DFT results

[Ru(C2O4)3]³⁻ in aqueous solution, octahedral, doublet, ligand bound by 6 carboxyl O; ligand, in any protonation state: oxalate / B3LYP-D4/C-PCM with no outer waters / zero-point energy (ZPE): 209.5 kJ/mol / ligancy of Ru: 6